crystal; symmetry; system; functional; remark; result
Zn2SnO4 (P4122) with Ta on 12.5% of the Zn sites (3.1×10²¹ cm⁻³); -; periodic array of neutral dopants, site beside 6 O, at the undoped r2SCAN lattice, site symmetry 1, no spin-orbit coupling; HSE06 on r²SCAN geometries; not checked against measurements; "average minority-spin Ta d-level energy in the conduction band above the valence-band edge 6.61 eV; minimum energy of the minority-spin Ta d band within the conduction band, measured from the valence-band edge 5.86 eV; upper edge of the minority-spin Ta d resonance in the conduction band relative to the VBM 7.34 eV; occupied fraction of the Ta d-derived minority-spin level inside the conduction band 0.0 %; Ta projection of the minority-spin Ta d-like band in the CB 46 %"
ordered In0.25Al0.75P; P-43m, no. 215; point defect Ta_In, ordered phase of the alloy; HSE06 hybrid DFT; -; "shortest Ta–P bond length, q = +2 2.39 Å; off-center displacement of Ta (charge state +2) 0.03 Å; shortest Ta–P bond length, q = +1 2.42 Å; off-center displacement of Ta (charge state +1) 0.02 Å; shortest Ta–P bond length, q = 0 2.44 Å; off-center displacement of Ta (charge state 0) 0.01 Å"
freestanding HfO2 membrane with (010) faces and 6 cation layers, derived from the centrosymmetric Pbcn polymorph; -; indices for (a, b, c) = (4.9, 5.7, 5.2) Å, 1 H2O(ads) per 25 Å² on each side; HSE06 on r²SCAN+rVV10 geometries; not checked against measurements; energy of the uncleaved crystal above the bulk monoclinic phase (space group P21/c) 65.5 meV per cation
one Ne atom on free-standing monolayer 1H-MoS2 with two S vacancies, one in each face and as close as they can be; -; -; transition-state theory on rev-vdW-DF2 on r²SCAN+rVV10 geometries; "not checked against measurements; bonds of the sheet break open; assumes that the spin changes freely; rough, by a factor of ten or more; no tunnelling"; "base-10 logarithm of the membrane-crossing rate per opening in s⁻¹ from the gas phase at 1 bar and 25 °C -107.1; base-10 logarithm of the membrane-crossing rate per opening in s⁻¹ from the gas phase at 1 bar and 400 °C -44.0"
interstitial O near the interface of amorphous HfO2 on amorphous InGa3Zn2O8; -; 4.1 Å into the amorphous HfO2 from interface 2, bonded to 2 Hf + 1 O at charge 0, bonded to 5 Hf at charge -2; HISS; "one site in one model; not converged with the cell's size; its depth differs with its charge; the same calculation in HSE06 missed its lab check"; 0/-2 CTL referenced to the VBM of amorphous InGa3Zn2O8 2.34 eV
F impurity at the Σ5 (210)[001] symmetric tilt grain boundary in face-centered cubic Au; -; solute swapped for an Au atom 1.3 Å from the plane of the boundary, one per 0.76 nm² of boundary area; r2SCAN meta-GGA; this method missed its lab check; segregation energy relative to a substitutional site in bulk Au (negative = favorable segregation) -0.34 eV
silicon carbodiimide nitride; Aea2, no. 41; point defect Cu_Si; HSE06 hybrid DFT; -; "shortest Cu–N bond length, q = -2 1.92 Å; off-center displacement of Cu (charge state -2) 0.24 Å; shortest Cu–N bond length, q = -3 1.94 Å; off-center displacement of Cu (charge state -3) 0.29 Å"
the gas-phase oxidative addition Rh(EtCp) + CH3CH2I → Rh(C2H5)(EtCp)I; -; -; ωB97X-D3(BJ); -; Hirshfeld atomic charge q(Rh) in the product 0.33 e
antipolar o-Hf0.5Zr0.5O2 (Pbca) with 6.25% of cation sites occupied by Y and 6.25% by P; -; unstressed, disorder represented by a single Hf14Zr14Y2P2O64 quasirandom cell; r²SCAN+rVV10; -; "effective CN of Y 6.2; average bond distance of Y to its bonded neighbors 2.255 Å; effective CN of Hf 6.6; average bond distance of Hf to its bonded neighbors 2.125 Å; effective CN of Zr 6.4; average bond distance of Zr to its bonded neighbors 2.138 Å"
solid Os(C11H17)(C7H5F6) (C11H17 has SMILES CCc1c(C)c(C)[c-](C)c1C, C7H5F6 has SMILES C=C(C=C([CH2-])C(F)(F)F)C(F)(F)F); -; molecular crystal, space group P21, 2 formula units per primitive cell, hypothetical crystal structure derived from that of the Ru analogue; rev-vdW-DF2; "this method missed its lab check on differences between like compounds; this functional's sublimation energies depend on the pseudopotentials"; "electronic sublimation energy (no vibrational corrections) 111.8 kJ/mol; enthalpy of sublimation at 298 K, estimated as the static sublimation energy minus 2RT 106.9 kJ/mol; ΔE (crystal → unrelaxed gas-phase molecules) 119.8 kJ/mol; monomer relaxation energy E(optimized) − E(crystal geometry) -8.0 kJ/mol"
amorphous In-Ga-Zn-O (In:Ga:Zn = 3:2:1); -; "O atom (bonded to 4 In; 3.95 Å from the defect) at interstitial H (charge -1; as H on metal; nearest metals In at 1.9 Å, In at 1.9 Å, Zn at 2.3 Å, In at 2.7 Å and Ga at 3.3 Å)"; r2SCAN meta-GGA; "not checked against measurements; a learned potential made the glass; usually not the lowest form at this charge; without the cell's charged background, about 0.2 eV higher per unit of positive charge; with the core hole its sign may differ"; "O 1s XPS binding energy shift (initial-state approximation) referenced to the mean of all O sites in the defect-free film 0.09 eV; O 1s binding energy shift in the initial-state approximation, relative to the same atom without the defect 0.01 eV"
amorphous InGaZnO4 slab bearing 6.9 OH per square nanometer of surface; -; band of the rock of CH3 bonded to Al (2 modes per cell) at the reacting site after the step O-H* + O-AlMe2* → (O)2AlMe* + CH4 (earlier: AlMe3 monomer binds at O-H and loses Me as CH4), lateral cell size 1.2 nm²; r²SCAN+rVV10; "one small patch, and a learned potential made the glass; noisy force constants; the product may have lower forms"; relative weight of the specified vibration in the band 49 %
unsupported (111) nanosheet comprising 6 cationic layers of orthorhombic Pca21-HfO2; -; Ps ∥ c, OH⁻-covered positive face and H⁺-covered negative face (1 each), 2 La on Hf and 1 V_O per 45 Å² cell, dopants in the surface cation layer under the OH⁻; r²SCAN+rVV10; not checked against measurements; La doping energy ΔE with uptake of La2O3 (hexagonal) and release of HfO2 (monoclinic) -1.093 eV per La
hydroxylated hexagonal La2O3(0001) with a surface OH concentration of 10.0 × 10¹⁴ cm⁻²; -; "Ta atom (in C8H24N4Ta; bonded to 4 N, and to 2 O of the surface) of the adsorbed product of the step O-H* + Ta(NMe2)5 → O-Ta(NMe2)4* + HNMe2, surface concentration Γ = 0.83 nm⁻²"; r²SCAN ΔSCF on r²SCAN+rVV10 geometries; "its lab check passed, but had no case like this; one of several forms of this termination; the surface is metastable, as it has a lower form; its calibration, in a metal, may not carry over; the product may have lower forms; a little less sure, as it converged slowly; less sure for a transition metal in a compound"; EB(Ta 4f7/2) (adsorbate-free surface E_vac = 0, calibrated to one experimental line) 28.38 eV
carbon adatom on niobium (100); -; -; transition-state theory on r²SCAN+rVV10; this method missed its lab check on barriers; "hopping rate per path in the easiest direction at 25 °C 1.6e-19 s⁻¹; hopping rate per path in the easiest direction at 100 °C 4e-13 s⁻¹; hopping rate per path in the easiest direction at 250 °C 8.3e-06 s⁻¹; hopping rate per path in the easiest direction at 400 °C 0.095 s⁻¹"
gaseous ZnS; -; name: zinc monosulfide; binary-encounter-Bethe (BEB) theory on G0W0 levels//ωB97X-D3(BJ); this method missed its lab check; peak total electron-impact ionisation cross-section 8.33 Å²
the reaction Ir(acac)3* → Ir(CH3C(O)CC(CH3)O)(acac)2* + H* on Ir(211) precovered with 2.2 B per nm²; -; 1.82 nm² cell, acac: acetylacetonate; RPBE//rev-vdW-DF2; the clean surface was searched harder than the layer; ETS(covered) − ETS(clean), both relative to the gas phase -0.38 eV
breakup of surface-bound SiBrI into an adsorbed SiI fragment and one bromine adatom on the scandium/silicon-terminated (010) face of ScSi (c the shortest axis, b the longest); -; -; RPBE//rev-vdW-DF2; "no saddle was found on the path; further bonds break past the saddle"; energy barrier of the proposed pathway from the adsorbed reactant 0.14 eV
rhombohedral lanthanum aluminate; R-3c, no. 167; point defect Hf_Al, most favourable atomic arrangement for each defect charge; r2SCAN meta-GGA; "rough, as the host's stress is far from linear; not checked against measurements"; "lowest principal value of the defect elastic dipole, q = +1, Fermi energy at the valence-band maximum (expansion positive) 18.4 eV; median eigenvalue of Pij for q = +1 and EF = Ev (positive = lattice expansion) 20.4 eV; P_max(q = +1, EF = E_VBM), largest eigenvalue of the elastic dipole tensor (positive = expansion) 20.4 eV"
pristine Al(111); -; ordered monolayer of the alcohol C4H10O (R-OH → RO* + ½ H2, R = butyl), 4.15 molecules/nm², 2 per cell; rev-vdW-DF2; not checked against measurements; work function of the unfunctionalized surface 4.23 eV
Si(100)-(2×1), with one OH and one H on each dimer, and every OH on the same side of the row; -; "N atom (in a molecule with no bond to the surface; bonded to H and 2 C; accepting an H bond from O, donating an H bond to O) of intact adsorbed HNMe2, coverage 0.85 per nm²"; r²SCAN ΔSCF on r²SCAN+rVV10 geometries; "not checked against measurements; the surface is metastable, as it has a lower form"; "N 1s core-level binding energy shift relative to N bonded to H and 2 C in HNMe2 vapor -0.64 eV; initial-state part of the N 1s shift (relative to N bonded to H and 2 C in gaseous HNMe2) 0.99 eV; final-state (screening) part of the N 1s shift (relative to N bonded to H and 2 C in gaseous HNMe2) -1.63 eV"
TS of the protolysis In(CH3)3(g) + PH3(g) → In(CH3)2(PH2)(g) + CH4(g); -; reaction path with 2S+1 = 1; ωB97X-D3(BJ); -; "imaginary-mode wavenumber (magnitude) 1447 1/cm; In–H bond length (additional bond between the reactants) 1.94 Å; Mayer bond order for the additional inter-reactant In-H bond 0.13; total Hirshfeld charge of the reactant 1 fragment 0.08 e"
amorphous Si2N2O terminated with 1.7 NH2, 3.4 OH and 3.4 NH groups per nm²; -; etch step (*N)(*O)2Si(NH2) + HF(g) + H2O(g) → (*N)(*O)SiF(NH2) + *OH + H2O(g) (HF breaking the Si-O back bond, with H2O as the proton's relay), fourfold-coordinated Si, initially 1.63/1.64 Å from its O neighbors and 1.71/1.72 Å from its N neighbors, 1.63 Å bond dissociates, 1.18 nm² simulation cell; rev-vdW-DF2//r²SCAN+rVV10; "not checked against measurements; a better way to the gas may need less; its edge-sharing tetrahedra may be unusually reactive; one patch of a glass that a learned potential made; one site of one small amorphous model; the surface is metastable, as it has a lower form"; desorption energy of the gas-phase product 0.91 eV
reaction MoCp2Cl2* + BH2* → MoCp2Cl* + BH2Cl* on Mo(110); -; -; harmonic transition-state theory on r²SCAN+rVV10//rev-vdW-DF2; "the same calculation in rev-vdW-DF2 missed its lab check on barriers; further bonds break past the saddle"; "log10 of the forward rate coefficient in s⁻¹ per surface site at 200 °C, for unit coverages of the reactants 0.5; log10 of the forward rate coefficient in s⁻¹ per surface site at 300 °C, for unit coverages of the reactants 2.6; log10 of the forward rate coefficient in s⁻¹ per surface site at 400 °C, for unit coverages of the reactants 4.0"
zinc-blende CdTe; F-43m; Cl on Te's site, charge +1, atom: Cd with 3 Te at 2.80 Å and 1 Cl at 2.95 Å, 3.0 Å from the defect; r2SCAN meta-GGA; -; "ground-state Bader charge of Cd 0.67 e; shift in the QTAIM atomic charge of Cd from its value in the defect-free crystal 0.07 e"
MoO2Br2* → MoO2Br* + Br* on Cl-precovered, Si-terminated tetragonal MoSi2(112) (8.1 Cl/nm²); -; simulation cell of 1.24 nm² in the surface plane; rev-vdW-DF2; "this method missed its lab check on clean surfaces' barriers; the layer has a lower arrangement that the search missed; the barrier may be far too high, as the path may not begin at the reactant's lowest pose; the saddle has no imaginary mode on a rigid slab; the surface itself rearranges; the layer rearranges into a higher form than its reference, and a lower one may exist; may include a further rebuilding of the surface"; transition-state energy referenced to the vapor-phase reactant 0.69 eV
bare Pt(111) surface; -; reaction AlMe3 → AlMe2* + Me* (dissociative adsorption), 1.07 nm² slab cell; r²SCAN+rVV10; "its electronic state is in doubt; other bonds change too; the saddle covers only a later part of the step"; "net Bader charge of the reacting Pt atom at the saddle point -0.04 e; net Bader charge of the reacting Al atom at the saddle point 2.27 e; net Bader charge of the reacting C atom at the saddle point -0.13 e"
ordered Hf0.5Zr0.5O2; Pc, no. 7; (C_O–C_O) defect complex, polar orthorhombic phase, Hf and Zr in alternate (001) planes, charge -1, spin 1/2, on the O site with 2 Hf and 2 Zr at a mean 2.19 Å and the O site with 2 Hf and 2 Zr at a mean 2.19 Å, about C1 symmetry, nucleus: C with 1 C at 1.46 Å, 2 Zr at 2.16 to 2.17 Å and 2 Hf at 2.33 to 2.48 Å, part of the defect, 1.46 Å from the atom with the most spin; DD-PBE0 on HSE06 geometries; this charge is never the stable one; "isotropic ¹³C hyperfine coupling constant -2.40 MHz; dipolar ¹³C hyperfine coupling constant T (A∥ = a_iso + 2T) 17.2 MHz; atomic spin population (Voronoi partitioning) 0.206 electrons"
(001)-oriented polar orthorhombic HfO2 (space group Pca2_1) between short-circuited titanium-terminated TiN(111) electrodes; -; 8 cation planes thick, rock-salt TiN strained to fit the film, abrupt single-domain model, polarization counted from cubic fluorite, with 1/2 O removed for each outermost cation at its top interface, polarized toward the top interface; PBEsol on r²SCAN+rVV10 geometries; not checked against measurements; out-of-plane E-field in the film (negative if depolarizing) -2.8 MV/cm
scission of the Si-N bond of SiF3-NHSiH3 (a Si3N4 model cluster) by HF2⁻ in aqueous solution; -; 2 additional explicit water molecules, 1 M etchant, associative pathway, not the lowest path found; LC-ωPBE-D3(BJ)/SMD//B3LYP-D4; "this method missed its lab check; ωB97M-V's Si-N barriers are far below those from measured etch rates"; ΔG‡(25 °C, largest rise from reactants or any earlier minimum) 34.4 kJ/mol
a single Re adatom on Pd(111); -; -; r²SCAN+rVV10; "this method missed its lab check on metal adatoms; functionals disagree on its spin; the slab's magnetism may be an artefact"; atomic adsorption energy with respect to the isolated atom (negative means binding) -4.273 eV
WCl6 adsorbed on Si-terminated tetragonal WSi2(112) precovered with 7.2 H per nm²; -; 1.24 nm² cell; optB88-vdW//rev-vdW-DF2; "the same calculation in rev-vdW-DF2 missed its lab check on clean surfaces; the layer rearranges into a higher form than its reference, and a lower one may exist; a ligand has nearly left the adsorbed molecule; an adsorbed state may be short-lived"; ΔE_ads relative to the clean surface (positive = weaker adsorption) 0.45 eV